DFT results

[r²SCAN] ordered Ba₀.₈Sr₀.₂SnO₃(100) surface [P4/mmm, tetragonal], Sn₅O₁₀-terminated, with Ba₄SrO₅ beneath, from the bulk band edges: VBM depth below vacuum = 5.87 eV
[r²SCAN] Ni0.5Rh1.5Si [Pnma], random alloy: ΔHf = -0.69 eV per atom
[HSE] BaMg2O3 [Immm], (001) surface, ending in BaO over Mg, from the bulk band edges: CBM depth below vacuum = -0.68 eV
[DD-RSH-CAM] Zn₃SeS₂ [Cc, monoclinic], S vacancy defect (Vac_S), 4a position with (x, y, z) = (0.39, 0.25, 0.63): transition level ε(0/+2) measured from the VBM = 1.88 eV, transition level ε(0/+2) measured down from the CBM = 1.77 eV, acceptor ionization energy (-1/0) = 3.02 eV, transition level ε(-1/0) measured down from the CBM = 0.63 eV, transition level ε(-2/-1) measured from the VBM = 3.23 eV, transition level ε(-2/-1) measured down from the CBM = 0.42 eV